formula	system	theory	formation energy [eV]
M'-yttrium tantalate	Y_Ta×, vs. pure elements, 24 atoms/cell	SevenNet-0 (machine-learned potential)	4.10